First-principles data

amorphous-phase InGaZnO4, Ga atom (bonded to 4 O at 1.81 to 1.91 Å), quenched sample no. 4, free of defects by r2SCAN (remark: such values missed their lab check; a learned potential made the glass) → C_Q(⁷¹Ga) -12.5 MHz, electric field gradient asymmetry parameter 0.20